Calculated properties

Calculations on Fe on Al's site at the intrinsic stacking fault on (111) in Al (space group Fm-3m) with DFT-r2SCAN yield a distance from Fe to its nearest atom (on the site nearest the fault plane) of 2.771 Å, a distance from Fe to its nearest atom (far from the fault) of 2.756 Å and a relaxation volume (far from the fault) of -7.3 Å³. With DFT-r2SCAN, we obtain for Fe on Ga's site at the Ga core of the 30° Shockley partial in GaAs (space group F-43m) (Burgers vector 1/6⟨112⟩, line along ⟨110⟩, glide plane (111), core structure: glide set, with its core atoms paired along the line, one defect per 16.0 Å of line) a distance from Fe to its nearest atom (in the bulk, charge -1) of 2.42 Å, a Löwdin charge of Fe (in the bulk, charge -1) of 0.96 e and a Hirshfeld moment of Fe (in the bulk, charge -1) of 3.33 μB. Calculations on interstitial Fe at the perfect screw dislocation in Si (space group Fd3̄m) (Burgers vector 1/2⟨110⟩, line along ⟨110⟩, core structure: glide set, reconstructed with a double period, one defect per 15.4 Å of line) with DFT-r2SCAN yield a distance from Fe to its nearest atom (at the core, charge 0) of 2.25 Å, a Löwdin charge of Fe (at the core, charge 0) of 0.53 e, a Hirshfeld moment of Fe (at the core, charge 0) of 1.74 μB, a distance of its best site from the core's centre (charge 0) of 1.9 Å and an excess Voronoi volume of its best site in the clean core (charge 0) of 3.8 %. With DFT-PBEsol, we obtain for substitutional Fe on the W site at the 1/2⟨111⟩ edge dislocation in W (space group Im3̄m) (b = 1/2⟨111⟩, ξ ∥ ⟨112⟩, (110) glide plane, defect repeated periodically every 7.7 Å along the line) a distance from Fe to its nearest atom (at the core) of 2.4 Å, a Löwdin charge of Fe (at the core) of 0.33 e, a distance of its best site from the core's centre of 1.1 Å and an excess Voronoi volume of its best site in the clean core of -2.8 %. Calculations on Fe solute substituting for Ir at the 60° dislocation with Burgers vector 1/2⟨110⟩ in Ir (space group Fm3̄m) (b = 1/2⟨110⟩, ξ ∥ ⟨110⟩, (111) glide plane, defect repeated periodically every 8.1 Å along the line) with DFT-PBEsol yield a distance from Fe to its nearest atom (in the bulk) of 2.68 Å, a Löwdin charge of Fe (in the bulk) of 0.45 e and a Hirshfeld moment of Fe (in the bulk) of 2.30 μB.